Calculated properties

DFT (r2SCAN) run on diamond cubic silicon, complex formed by H at an interstitial site and substitutional Pd (H_i–Pd_Si), N↑ − N↓ equivalent to 0 μB at q = +1 and 1 μB at q = 0 (remark: the carrier changes its orbital on the way; from an extrapolated curve; such barriers missed their lab check, and real ones can be far lower) finished: classical thermal barrier for electron capture from the 1D configuration-coordinate model, starting charge state +1 = 0.94 eV
DFT (r2SCAN) run on low-density non-crystalline InGaZnO4 (mass density 5.53 g/cm³), O atom (of a hydroxyl; neighbours Ga at 1.92 Å (which has 4 O), Ga at 1.92 Å (4 O); H at 0.983 Å; 0.98 Å from the defect) at interstitial H (charge -1; as a hydroxyl; nearest metals Ga at 2.3 Å, Ga at 2.4 Å, Ga at 3.0 Å, Ga at 3.0 Å and Ga at 3.1 Å) (remark: not checked against measurements; a learned potential made the glass; metals trap two of the electrons, and in HSE06 such forms are almost never as stable as charge +1; includes a lasting rearrangement of the glass; without the cell's charged background, about 0.2 eV higher per unit of positive charge; with the core hole its sign may differ) finished: O 1s BE shift (initial state only) vs. mean O BE of the defect-free film = 1.28 eV, initial-state O 1s core-level binding energy shift relative to the same atom in the defect-free structure = 1.70 eV
transition-state theory on optB88-vdW//r2SCAN+rVV10 run on TiN (100), bare, reaction [C2H6N]* + Ru(tmm)(CO)3 → [C2H6N]Ru(tmm)(CO)2* + CO (Ru(tmm)(CO)3 = tricarbonyl(trimethylenemethane)ruthenium) at a full inhibitor layer of bis(dimethylamino)dimethylsilane (bound by SiMe2(NMe2)2 → SiC4H12N* + C2H6N*; 1.1 per nm²), 1.78 nm² slab cell, gas phase at 10 Pa (remark: not checked against measurements; its electronic state is in doubt; other bonds change too; with estimated vibrations) finished: log10 of the net turnover frequency in s⁻¹ at 150 °C, neglecting competing reactions = -17.9, log10 of the net turnover frequency in s⁻¹ at 250 °C, neglecting competing reactions = -14.4, log10 of the net turnover frequency in s⁻¹ at 350 °C, neglecting competing reactions = -12.0
binary-encounter-Bethe (BEB) theory on Hartree-Fock orbitals with an ωB97M-V threshold run on gaseous SnH2(NH2), name: amidodihydridotin (remark: not checked against measurements) finished: total electron-impact ionization cross section at the peak = 7.61 Å², energy of the electron-impact ionisation cross-section maximum = 62 eV
ωB97M-V/C-PCM//B3LYP-D4 run on Si-N cleavage reaction in the SiN_x wet etch by aqueous HF (model cluster Si(NH2)2F-NHSiH3), 3 extra explicit H2O, [etchant] = 1 M, associative pathway (remark: this method missed its lab check; in ωB97M-V/SMD it lies below a neighboring minimum, so is no barrier from that side) finished: free energy of the H-transfer transition state TS4 relative to the isolated reactants at 25 °C = -33.4 kJ/mol
DFT (r2SCAN) run on rock-salt tin monophosphide, relaxed using the r2SCAN functional finished: average Fermi velocity = 14.5 ×10⁵ m/s
DFT (r2SCAN) run on Σ35 (513)[11-2] symmetric tilt grain boundary in fluorite CoSi2 finished: shortest Co–Co interatomic distance = 2.41 Å, min. Co-Si interatomic distance, d_min = 2.13 Å, shortest Si–Si interatomic distance = 2.33 Å
DD-r2SCAN + one-dimensional multiphonon theory with HSE06 coupling run on β-Ga2O3 (space group C2/m), interstitial C, net spin 1 μB at charge -1 and 0 μB at charge -2 (remark: depends on where the coupling is taken; such values missed their lab check badly, and real capture can be far faster) finished: direct multiphonon electron capture cross-section at room temperature, charge state -1 = 6.7e-21 cm²